ωB97M-V//r2SCAN+rVV10 run on RuCp2 adsorbed on hydroxylated monoclinic HfO2(-111), with 2.3 terminal OH, 2.3 bridging OH and 2.3 H2O per nm², associative (non-dissociative) adsorption at 0.76 nm⁻² (remark: not checked against measurements) finished: adsorption energy (negative if bound) = -0.85 eV
r2SCAN+rVV10//rev-vdW-DF2 run on adsorbed SiH4 on the Ni/Si-terminated (111) surface of NiSi at a cyclopentadienyl precoverage of 1.9 nm⁻², 1.54 nm² of surface per periodic cell (remark: the same calculation in rev-vdW-DF2 missed its lab check on clean surfaces) finished: adsorption energy (negative if bound) = -0.24 eV